{"formula": "cubic FrRbMnF6", "sg": "F-43m", "case": "neutral Rb antisite on the Fr site, 36-atom simulation cell, with respect to the elemental phases", "xc": "r²SCAN+rVV10", "remark": "doubtful: it includes the strain energy of another functional's geometry", "energy of formation [eV]": -0.06}
{"formula": "Sr2AgGeSi2", "sg": "Fmmm", "case": "neutral Sr vacancy (next to 2 Ag, 2 Ge and 8 Si), 24-atom cell, from the pure elements", "xc": "DFT-r2SCAN", "energy of formation [eV]": 3.60}